DFT results

Q: What does DFT-r2SCAN give for BaAl2Ge2 (I4/mmm)?
A: The ⟨V_Bader⟩(Ba) is 26.2 Å³, the ⟨V_Bader⟩(Al) is 15.4 Å³ and the ⟨V_Bader⟩(Ge) is 29.7 Å³.

Task: estimate the DFT-r2SCAN result for Mg5Au (P-62m).
Answer: ⟨V_Bader⟩(Mg) 8.8 Å³ and ⟨V_Bader⟩(Au) 53.1 Å³

Q: What does DFT-r2SCAN give for orthorhombic SnCa₂N₂ (Cmce)?
A: The ⟨V_Bader⟩(Ca) is 12.7 Å³, the ⟨V_Bader⟩(Sn) is 23.6 Å³ and the ⟨V_Bader⟩(N) is 18.3 Å³.

Task: estimate the r2SCAN+rVV10 result for C8H7N3 (P21/c).
Answer: ⟨V_Bader⟩(C) 10.1 Å³, ⟨V_Bader⟩(H) 5.8 Å³ and ⟨V_Bader⟩(N) 14.4 Å³

Q: What does DFT-r2SCAN give for orthorhombic Ni₄La₃Ca₃ (Amm2)?
A: The ⟨V_Bader⟩(Ca) is 17.4 Å³, the ⟨V_Bader⟩(La) is 27.3 Å³ and the ⟨V_Bader⟩(Ni) is 27.4 Å³.

Task: estimate the DFT-r2SCAN result for tetragonal MgDy₂Si₂ (P4/mbm).
Answer: ⟨V_Bader⟩(Dy) 18.6 Å³, ⟨V_Bader⟩(Mg) 11.7 Å³ and ⟨V_Bader⟩(Si) 29.5 Å³

Task: estimate the DFT-r2SCAN result for orthorhombic Ag₂CuZr (Pmm2).
Answer: ⟨V_Bader⟩(Zr) 15.9 Å³, ⟨V_Bader⟩(Cu) 15.4 Å³ and ⟨V_Bader⟩(Ag) 18.8 Å³

Task: estimate the r2SCAN+U result for orthorhombic VPaRbO₄ (Imma).
Answer: ⟨V_Bader⟩(Rb) 24.8 Å³, ⟨V_Bader⟩(Pa) 17.1 Å³, ⟨V_Bader⟩(V) 12.3 Å³ and ⟨V_Bader⟩(O) 15.4 Å³

Task: estimate the DFT-r2SCAN result for monoclinic Ni₃Y₃Ge (C2/m).
Answer: ⟨V_Bader⟩(Y) 16.6 Å³, ⟨V_Bader⟩(Ni) 21.4 Å³ and ⟨V_Bader⟩(Ge) 20.6 Å³

Task: estimate the DFT-r2SCAN result for monoclinic Au₂Ag₆Se₃S (C2).
Answer: ⟨V_Bader⟩(Ag) 18.4 Å³, ⟨V_Bader⟩(Au) 21.6 Å³, ⟨V_Bader⟩(Se) 24.2 Å³ and ⟨V_Bader⟩(S) 21.4 Å³

Q: What does r2SCAN+rVV10 give for monoclinic C₅H₄ClNO₃S (P2₁/c)?
A: The ⟨V_Bader⟩(C) is 9.7 Å³, the ⟨V_Bader⟩(H) is 4.4 Å³, the ⟨V_Bader⟩(O) is 17.1 Å³, the ⟨V_Bader⟩(N) is 12.9 Å³, the ⟨V_Bader⟩(S) is 4.8 Å³ and the ⟨V_Bader⟩(Cl) is 24.5 Å³.

Task: estimate the DFT-r2SCAN result for HfMn2Pt9 (P4/mmm).
Answer: ⟨V_Bader⟩(Hf) 11.1 Å³, ⟨V_Bader⟩(Mn) 9.7 Å³ and ⟨V_Bader⟩(Pt) 17.1 Å³

Task: estimate the DFT-r2SCAN result for tetragonal Ag₂RbPO₄ (I-42m).
Answer: ⟨V_Bader⟩(Rb) 21.7 Å³, ⟨V_Bader⟩(Ag) 19.6 Å³, ⟨V_Bader⟩(P) 2.9 Å³ and ⟨V_Bader⟩(O) 14.0 Å³

Task: estimate the DFT-r2SCAN result for hexagonal Np₂Sb (P6₃/mmc).
Answer: ⟨V_Bader⟩(Np) 19.6 Å³ and ⟨V_Bader⟩(Sb) 26.8 Å³

Q: What does r2SCAN+rVV10 give for cubic ordered In₀.₈₇₅Al₀.₁₂₅As (F-43m)?
A: The ⟨V_Bader⟩(In) is 23.2 Å³, the ⟨V_Bader⟩(Al) is 8.3 Å³ and the ⟨V_Bader⟩(As) is 33.4 Å³.

Q: What does DFT-r2SCAN give for tetragonal ordered BaGa₀.₅Al₃.₅ (P-4m2)?
A: The ⟨V_Bader⟩(Ba) is 26.7 Å³, the ⟨V_Bader⟩(Ga) is 26.3 Å³ and the ⟨V_Bader⟩(Al) is 22.2 Å³.

Task: estimate the DFT-r2SCAN result for LaFe6Ga6 (Immm).
Answer: ⟨V_Bader⟩(La) 19.6 Å³, ⟨V_Bader⟩(Fe) 13.1 Å³ and ⟨V_Bader⟩(Ga) 15.8 Å³

Q: What does DFT-r2SCAN give for monoclinic GaNbP₂O₁₂S (Cc)?
A: The ⟨V_Bader⟩(Ga) is 6.5 Å³, the ⟨V_Bader⟩(Nb) is 9.0 Å³, the ⟨V_Bader⟩(P) is 2.8 Å³, the ⟨V_Bader⟩(S) is 3.4 Å³ and the ⟨V_Bader⟩(O) is 15.9 Å³.

Task: estimate the r2SCAN+rVV10 result for SbF3 (C2/m).
Answer: ⟨V_Bader⟩(Sb) 18.6 Å³ and ⟨V_Bader⟩(F) 14.5 Å³

Q: What does DFT-r2SCAN give for Mn2AsP (Pmma)?
A: The ⟨V_Bader⟩(Mn) is 10.9 Å³, the ⟨V_Bader⟩(As) is 21.5 Å³ and the ⟨V_Bader⟩(P) is 21.1 Å³.

Task: estimate the DFT-r2SCAN result for rhombohedral SnIr₃Sr₂ (R-3m).
Answer: ⟨V_Bader⟩(Sr) 16.7 Å³, ⟨V_Bader⟩(Ir) 23.4 Å³ and ⟨V_Bader⟩(Sn) 19.2 Å³

Task: estimate the r2SCAN+rVV10 result for monoclinic SnCs₂TeSe₂ (C2/m).
Answer: ⟨V_Bader⟩(Cs) 41.8 Å³, ⟨V_Bader⟩(Sn) 22.9 Å³, ⟨V_Bader⟩(Te) 57.7 Å³ and ⟨V_Bader⟩(Se) 45.1 Å³

Task: estimate the r2SCAN+U result for ZnV3O(PO4)3 (P21).
Answer: ⟨V_Bader⟩(Zn) 11.5 Å³, ⟨V_Bader⟩(V) 8.4 Å³, ⟨V_Bader⟩(P) 2.8 Å³ and ⟨V_Bader⟩(O) 14.9 Å³

Q: What does DFT-r2SCAN give for monoclinic Al₂CdSe₂S₂ (C2)?
A: The ⟨V_Bader⟩(Cd) is 20.7 Å³, the ⟨V_Bader⟩(Al) is 5.7 Å³, the ⟨V_Bader⟩(Se) is 36.5 Å³ and the ⟨V_Bader⟩(S) is 32.7 Å³.

Q: What does DFT-r2SCAN give for orthorhombic Pt₃Rh₃Ta₂ (Pmmm)?
A: The ⟨V_Bader⟩(Ta) is 12.0 Å³, the ⟨V_Bader⟩(Rh) is 14.9 Å³ and the ⟨V_Bader⟩(Pt) is 17.1 Å³.

Q: What does r2SCAN+rVV10 give for monoclinic CaKPSe₄ (P2₁/m)?
A: The ⟨V_Bader⟩(K) is 21.9 Å³, the ⟨V_Bader⟩(Ca) is 14.3 Å³, the ⟨V_Bader⟩(P) is 14.3 Å³ and the ⟨V_Bader⟩(Se) is 36.0 Å³.

Task: estimate the DFT-r2SCAN result for ScAgBi2 (P4/mmm).
Answer: ⟨V_Bader⟩(Sc) 13.3 Å³, ⟨V_Bader⟩(Ag) 22.1 Å³ and ⟨V_Bader⟩(Bi) 31.2 Å³

Q: What does DFT-r2SCAN give for rutile-type zirconia?
A: The ⟨V_Bader⟩(Zr) is 10.2 Å³ and the ⟨V_Bader⟩(O) is 14.2 Å³.

Task: estimate the DFT-r2SCAN result for orthorhombic ZnCu₂Ba (Pmmn).
Answer: ⟨V_Bader⟩(Ba) 30.9 Å³, ⟨V_Bader⟩(Cu) 19.2 Å³ and ⟨V_Bader⟩(Zn) 20.1 Å³

Q: What does r2SCAN+rVV10 give for tetragonal Bi₅Ba₈At (I-4)?
A: The ⟨V_Bader⟩(Ba) is 31.6 Å³, the ⟨V_Bader⟩(Bi) is 58.8 Å³ and the ⟨V_Bader⟩(At) is 55.5 Å³.

Task: estimate the DFT-r2SCAN result for monoclinic Ba₄O₃F₂ (C2/m).
Answer: ⟨V_Bader⟩(Ba) 26.0 Å³, ⟨V_Bader⟩(O) 19.1 Å³ and ⟨V_Bader⟩(F) 17.8 Å³

Q: What does DFT-r2SCAN give for orthorhombic Au₂CuCa₂ (Immm)?
A: The ⟨V_Bader⟩(Ca) is 14.3 Å³, the ⟨V_Bader⟩(Cu) is 20.3 Å³ and the ⟨V_Bader⟩(Au) is 30.9 Å³.